First-principles data

DFT-PBE gives CaYPd (No. 62) (wavelength: 633, thickness: 10) a C* value in CIELAB colour space of 13, a solar absorptance αs (flat surface) of 45 %, a visible light transmittance of a film 10 nm thick of 42 %, a spectral bandwidth of optical hyperbolicity of 0.00 eV and a 633 nm reflectivity contrast between light polarizations of 17 points.
r2SCAN+rVV10 predicts that 211 MAX phase Lu2SnC (wavelength: 633, thickness: 10) has a C* value in CIELAB colour space of 6, a solar absorptance αs (flat surface) of 47 %, a visible light transmittance of a film 10 nm thick of 36 %, a spectral bandwidth of optical hyperbolicity of 0.61 eV and a 633 nm reflectivity contrast between light polarizations of 31 points.
DFT-PBE predicts that Ta2W5Ru (P4/mmm) (wavelength: 633, thickness: 10) has a C* value in CIELAB colour space of 1, a solar absorptance αs (flat surface) of 37 %, a visible light transmittance of a film 10 nm thick of 16 %, a spectral bandwidth of optical hyperbolicity of 0.00 eV, a 633 nm reflectivity contrast between light polarizations of 3 points and an average C_abs/V of a small sphere in water (λ = 400–700 nm) of 10.0 μm² per μm³.
DFT-PBE gives LiMgIn4 (No. 123) (wavelength: 300, thickness: 10) a C* value in CIELAB colour space of 1, a solar absorptance αs (flat surface) of 13 %, a visible light transmittance of a film 10 nm thick of 20 %, a spectral bandwidth of optical hyperbolicity of 0.00 eV and a 300 nm reflectivity contrast between light polarizations of 1 points.
DFT-PBEsol predicts that Th3HgC (No. 221) (wavelength: 450, thickness: 10) has a C* value in CIELAB colour space of 2, a solar absorptance αs (flat surface) of 36 %, a visible light transmittance of a film 10 nm thick of 20 %, a spectral bandwidth of optical hyperbolicity of 0.00 eV and a 450 nm reflectivity contrast between light polarizations of 0 points.
DFT-PBE predicts that CaIn2Sn2 (No. 65) (wavelength: 300, thickness: 10) has a C* value in CIELAB colour space of 3, a solar absorptance αs (flat surface) of 17 %, a visible light transmittance of a film 10 nm thick of 20 %, a spectral bandwidth of optical hyperbolicity of 0.00 eV and a 300 nm reflectivity contrast between light polarizations of 2 points.
DFT-PBEsol gives YScSe2 (P-3m1) (wavelength: 633, thickness: 10) a C* value in CIELAB colour space of 22, a solar absorptance αs (flat surface) of 55 %, a VLT of a 10 nm film of 60 % and a spectral bandwidth of optical hyperbolicity of 0.00 eV.
DFT-PBE predicts that PdPb2 (No. 225) (wavelength: 633, thickness: 10) has a C* value in CIELAB colour space of 23, a solar absorptance αs (flat surface) of 22 %, a VLT of a 10 nm film of 45 % and a spectral bandwidth of optical hyperbolicity of 0.00 eV.
DFT-PBEsol gives Li2CaPd2 (I4/mmm) (wavelength: 633, thickness: 10) a C* value in CIELAB colour space of 9, a solar absorptance αs (flat surface) of 39 %, a VLT of a 10 nm film of 39 % and a spectral bandwidth of optical hyperbolicity of 0.09 eV.
DFT (r2SCAN) predicts that NbPt2 (No. 71) (wavelength: 633, thickness: 10) has a C* value in CIELAB colour space of 2, a solar absorptance αs (flat surface) of 40 %, a visible light transmittance of a film 10 nm thick of 18 %, a spectral bandwidth of optical hyperbolicity of 0.00 eV and a 633 nm reflectivity contrast between light polarizations of 5 points.
DFT (r2SCAN) gives NbGeSb (No. 129) (wavelength: 633, thickness: 10) a C* value in CIELAB colour space of 3, a solar absorptance αs (flat surface) of 51 %, a VLT of a 10 nm film of 18 % and a spectral bandwidth of optical hyperbolicity of 0.00 eV.
DFT-PBEsol predicts that Ca2Pb5Si (No. 123) (wavelength: 532, thickness: 10) has a C* value in CIELAB colour space of 2, a solar absorptance αs (flat surface) of 18 %, a visible light transmittance of a film 10 nm thick of 22 %, a spectral bandwidth of optical hyperbolicity of 0.00 eV and a 532 nm reflectivity contrast between light polarizations of 1 points.
r2SCAN+rVV10 gives Sr7Tl6I2 (I4/mmm) (wavelength: 633, thickness: 10) a C* value in CIELAB colour space of 10, a solar absorptance αs (flat surface) of 36 %, a visible light transmittance of a film 10 nm thick of 51 %, a spectral bandwidth of optical hyperbolicity of 0.46 eV and a 633 nm reflectivity contrast between light polarizations of 5 points.
DFT-PBEsol gives CaZn2Ga2 (No. 139) (wavelength: 633, thickness: 10) a C* value in CIELAB colour space of 3, a solar absorptance αs (flat surface) of 38 %, a VLT of a 10 nm film of 20 % and a spectral bandwidth of optical hyperbolicity of 0.00 eV.
DFT-PBE gives YSn3Sb4 (No. 221) (wavelength: 532, thickness: 10) a C* value in CIELAB colour space of 7, a solar absorptance αs (flat surface) of 25 %, a VLT of a 10 nm film of 24 % and a spectral bandwidth of optical hyperbolicity of 0.00 eV.
DFT-PBEsol predicts that yttrium dialuminide (YAl2) (No. 194) (wavelength: 633, thickness: 10) has a C* value in CIELAB colour space of 2, a solar absorptance αs (flat surface) of 40 %, a visible light transmittance of a film 10 nm thick of 17 %, a spectral bandwidth of optical hyperbolicity of 0.00 eV, a 633 nm reflectivity contrast between light polarizations of 6 points and an average C_abs/V of a small sphere in water (λ = 400–700 nm) of 10.5 μm² per μm³.
DFT-PBE gives PdPo2 (P-3m1) (wavelength: 633, thickness: 10) a C* value in CIELAB colour space of 5, a solar absorptance αs (flat surface) of 23 %, a VLT of a 10 nm film of 28 % and a spectral bandwidth of optical hyperbolicity of 0.00 eV.
DFT (r2SCAN) gives Nb2CSb (No. 194) (wavelength: 633, thickness: 10) a C* value in CIELAB colour space of 5, a solar absorptance αs (flat surface) of 40 %, a visible light transmittance of a film 10 nm thick of 22 %, a spectral bandwidth of optical hyperbolicity of 0.00 eV and a 633 nm reflectivity contrast between light polarizations of 15 points.
DFT-PBEsol predicts that Pt3Ga2Al3Si (No. 44) (wavelength: 532, thickness: 10) has a C* value in CIELAB colour space of 33, a solar absorptance αs (flat surface) of 26 %, a visible light transmittance of a film 10 nm thick of 56 % and a 532 nm reflectivity contrast between light polarizations of 6 points.
r2SCAN+rVV10 gives La4GeBr5 (No. 12) (wavelength: 633, thickness: 10) a C* value in CIELAB colour space of 3, a solar absorptance αs (flat surface) of 70 %, a visible light transmittance of a film 10 nm thick of 69 %, a spectral bandwidth of optical hyperbolicity of 0.58 eV and a 633 nm reflectivity contrast between light polarizations of 4 points.
DFT-PBEsol predicts that BaPtP (No. 187) (wavelength: 633, thickness: 10) has a C* value in CIELAB colour space of 26, a solar absorptance αs (flat surface) of 47 %, a visible light transmittance of a film 10 nm thick of 57 %, a spectral bandwidth of optical hyperbolicity of 0.61 eV and a 633 nm reflectivity contrast between light polarizations of 46 points.
DFT-PBE predicts that Ca2Pd2Cd (Immm) (wavelength: 633, thickness: 10) has a C* value in CIELAB colour space of 7, a solar absorptance αs (flat surface) of 39 %, a VLT of a 10 nm film of 42 % and a spectral bandwidth of optical hyperbolicity of 0.00 eV.
DFT-PBEsol predicts that WBeB (I41md) (wavelength: 633, thickness: 10) has a C* value in CIELAB colour space of 11, a solar absorptance αs (flat surface) of 36 %, a visible light transmittance of a film 10 nm thick of 27 %, a spectral bandwidth of optical hyperbolicity of 0.00 eV and a 633 nm reflectivity contrast between light polarizations of 16 points.
DFT-PBEsol gives MgZrPt (F-43m) (wavelength: 633, thickness: 10) a C* value in CIELAB colour space of 21, a solar absorptance αs (flat surface) of 48 %, a VLT of a 10 nm film of 19 % and a spectral bandwidth of optical hyperbolicity of 0.00 eV.
DFT-PBEsol gives Rh3Pt4Cu2 (P-3m1) (wavelength: 633, thickness: 10) a C* value in CIELAB colour space of 2, a solar absorptance αs (flat surface) of 20 %, a visible light transmittance of a film 10 nm thick of 16 %, a spectral bandwidth of optical hyperbolicity of 0.00 eV, a 633 nm reflectivity contrast between light polarizations of 6 points and an average C_abs/V of a small sphere in water (λ = 400–700 nm) of 10.0 μm² per μm³.
DFT-PBE predicts that Y2MgGa2 (No. 127) (wavelength: 633, thickness: 10) has a C* value in CIELAB colour space of 5, a solar absorptance αs (flat surface) of 44 %, a VLT of a 10 nm film of 32 % and a spectral bandwidth of optical hyperbolicity of 0.00 eV.
r2SCAN+rVV10 predicts that BaRh2P2 (No. 139) (wavelength: 633, thickness: 10) has a C* value in CIELAB colour space of 4, a solar absorptance αs (flat surface) of 52 %, a visible light transmittance of a film 10 nm thick of 42 %, a spectral bandwidth of optical hyperbolicity of 0.00 eV and a 633 nm reflectivity contrast between light polarizations of 5 points.
DFT-PBEsol predicts that LiPd2H (No. 139) (wavelength: 633, thickness: 10) has a C* value in CIELAB colour space of 6, a solar absorptance αs (flat surface) of 32 %, a visible light transmittance of a film 10 nm thick of 33 %, a spectral bandwidth of optical hyperbolicity of 0.00 eV and a 633 nm reflectivity contrast between light polarizations of 4 points.
DFT (r2SCAN) gives AcTe3S (No. 129) (wavelength: 633, thickness: 10) a C* value in CIELAB colour space of 6, a solar absorptance αs (flat surface) of 38 %, a VLT of a 10 nm film of 56 % and a spectral bandwidth of optical hyperbolicity of 2.95 eV.
DFT-PBEsol predicts that PtTlBi (No. 216) (wavelength: 633, thickness: 10) has a C* value in CIELAB colour space of 17, a solar absorptance αs (flat surface) of 31 %, a visible light transmittance of a film 10 nm thick of 28 %, a spectral bandwidth of optical hyperbolicity of 0.00 eV, a 633 nm reflectivity contrast between light polarizations of 0 points and an average C_abs/V of a small sphere in water (λ = 400–700 nm) of 21.3 μm² per μm³.
DFT-PBEsol gives SrCu2Ge (R-3m) (wavelength: 633, thickness: 10) a C* value in CIELAB colour space of 18, a solar absorptance αs (flat surface) of 42 %, a VLT of a 10 nm film of 47 % and a spectral bandwidth of optical hyperbolicity of 0.00 eV.
r2SCAN+rVV10 predicts that LaCuSb2 (P4/nmm) (wavelength: 633, thickness: 10) has a C* value in CIELAB colour space of 1, a solar absorptance αs (flat surface) of 48 %, a VLT of a 10 nm film of 27 % and a spectral bandwidth of optical hyperbolicity of 0.76 eV.